Calculated properties

## α-cristobalite SiO2(101) with 4.9 single silanols per nm², etch step (*O)SiF3 + HF(g) → *OH + SiF4(g) (HF breaking the last Si-O back bond), 1.63 nm² cell
r²SCAN+rVV10 results
highest occupied eigenvalue of the reacted slab, referenced to the vacuum level, with no gas-phase products present: -8.33 eV
lowest unoccupied orbital energy ε_LUMO of the slab relative to E_vac (post-step, any volatile product removed): -1.61 eV
change in outward dipole moment per cell after the reaction step and removal of any gaseous product, relative to the surface before the step: 0.00 e Å